{"compound": "Ir2Sb2SeS", "space_group": "P21", "method": "vdW-DF-cx", "remark": "doubtful: it includes the strain energy of another functional's geometry", "enthalpy of mixing ΔH_mix from the P213 end members IrSbSe and IrSbS [meV/atom]": 11.83}